First-principles data

formula, case, theory, remark, Hirshfeld charge on the Cr atom [e], Hirshfeld charge on each carbonyl ligand [e], Hirshfeld charge on the ammine ligand [e], Hirshfeld spin population on the Cr atom, Hirshfeld spin population on each carbonyl ligand, Hirshfeld spin population on the ammine ligand
gaseous Cr(CO)4(NH3)⁺, "quartet, cation of: amminetetracarbonylchromium", ωB97X-D3(BJ), a ground state's spin is unsure, 0.34, 0.10, 0.28, 2.67, 0.07, 0.07